Compound & Symmetry & Theory & Remark & Formation energy [eV per atom] \\
\hline
CuNiP & P4/nmm, tetragonal & PBEsol & - & -0.3 \\
FeRu3Al8 & Immm, orthorhombic & LDA & - & -0.6 \\
LaIr2B2N & I4/mmm, tetragonal & HSE06 & - & -1.1 \\
HgZn3SeTe2S & Pm & PET-OMat-S (machine-learned potential) & - & -0.5 \\
In3SbS3 & Cm & HSE06 & - & -0.5 \\
Pt5Cu4 & I4/mmm, tetragonal & PBEsol & - & -0.1 \\
CuHg2GaTe2SeS & P1, triclinic & vdW-DF3-opt1 & - & -0.2 \\
Sn2STeSe2 & Cm, monoclinic & r2SCAN+rVV10 & - & -0.3 \\
Cu2SnBr6 & R-3, rhombohedral & PBEsol+D3(BJ) & - & -0.7 \\
Ti4AgC2Sb & P-6m2, hexagonal & vdW-DF-cx & - & -0.6 \\
LaNi2PC & Cmcm, orthorhombic & AM05 & doubtful: it includes the strain energy of another functional's geometry & -0.5 \\
HgIn4Bi4Se & R3m, rhombohedral & vdW-DF-C09 & doubtful: it includes the strain energy of another functional's geometry & 0.0 \\